Formula, Symmetry, System, Theory, Result
(010) AsRuSb surface, No. 14, t_film = 6.4 Å, r²SCAN, surface energy γ 1.20 J/m²
CaIn4Pd, No. 11, -, HSE, DOS within ~0.4 eV of EF 0.303 states/eV per atom